Simulation summary

GLLB-SC run on cubic CsTlCl₃ in Fm-3m, No. 225, (001) biaxial strain, ε = -3% finished: calculated min. direct gap = 1.855 eV